DFT results

formula, space group, case, functional, remark, result
MoNi3, Pm-3n, -, PET-OMAD-S (machine-learned potential), without LO-TO splitting, top zone-centre optical mode 402 1/cm
Ba2YO3F, P4/nmm, -, HSE06, -, computed minimum direct energy gap 4.941 eV
Ba2ZrSnO6, Fm-3m, -, HSE06, doubtful: the cell and its end members may not have kept one structure, BaZrO3–BaSnO3 mixing energy (I4/mcm endmembers as reference) -23.70 meV/atom
GdTeSe2O, P4/nmm, -, r2SCAN, -, C13 23.18 GPa; C33 98.58 GPa; C44 19.01 GPa; maximum spin magnetic moment on a single atom 6.868 μB; Poisson's ratio (Hill) 0.299; longitudinal wave velocity of the polycrystalline aggregate 4.014 km s⁻¹
CN, Pnnm, -3% biaxial strain in the (010) plane, mBEEF, -, volume 5.9 A^3/atom
NaCdBi, F-43m, -, r²SCAN+D3(BJ), -, volume 29.1 A^3/atom
Mg5Cu3, Cmmm, on the lattice of Mg5Au3, PBEsol, -, computed E_gap 0.00 eV
BaCdOSe, P63mc, -, DD-PBE0, -, computed minimum direct energy gap 2.930 eV